First-principles data

With r²SCAN+U, we obtain for a (2 0 1)-oriented surface of ordered Mg$_{1.5}$Cd$_{0.5}$VF$_6$ [Cmm2] (remark: may be polar) a surface energy per unit area of 0.75 J m⁻². With HSE06, we obtain for Pb5Sn5Se9S [P4/m] a calculated E$_{gap}$ of 0.00 eV. Calculations on La$_3$SiPI$_2$ [P2$_1$/m] with r²SCAN+rVV10 yield a magnetic moment of 0.00 μB per atom. With r²SCAN+U, we obtain for nickel tantalate (NiTa$_2$O$_6$) [P321] a modulus of rigidity of 109 GPa and a Young's modulus of 281 GPa. With PBEsol, we obtain for a (1 1 0)-oriented surface of B2 ruthenium aluminide a surface energy per unit area of 2.53 J m⁻². With r2SCAN, we obtain for Al$_9$Th$_6$CsSi$_7$As$_2$ [P$\bar{6}$m2] a bulk modulus of 80 GPa. With r²SCAN+rVV10, we obtain for ordered Mg$_{0.75}$Cd$_{0.25}$Sc$_2$Se$_4$ [P$\bar{4}$m2] a donor level depth E$_C$ − E$_D$ (hydrogenic model) of 31.1 meV, a donor Bohr radius of 15.8 angstrom and a static relative permittivity ε$_r$ screening a point charge of 14.6. With r²SCAN+rVV10, we obtain for EuHg6P16Se [No. 1] a formation enthalpy of -0.09 eV/atom. Calculations on HfZr3CN3 [Pm-3m] with r2SCAN yield a bulk modulus of 261 GPa. With r2SCAN, we obtain for LBO (lithium triborate) [Pna2$_1$] a magnetic moment of 0.00 μB per atom. Calculations on SnRu$_2$P$_2$ [I4/mmm] with RPBE (remark: on (001)) yield a DFT-RPBE potential of zero charge (pzc) of -0.49 V and a double-layer capacitance (RPBE) of 16.1 μF/cm². With r2SCAN, we obtain for a (12$\bar{3}$2)-oriented surface of Cu$_7$La$_6$Sb$_8$ [R3] a surface energy per unit area of 0.91 J m⁻².